Simulation summary

* stibnite Sb2S3 [Pnma], interstitial Ti: r²SCAN+rVV10 (remark: the spin is unsure; a lower state may be missing; the guest may have taken a host atom's site) no. of unpaired electrons for defect charge 0 0.0, no. of unpaired electrons for defect charge -2 0.0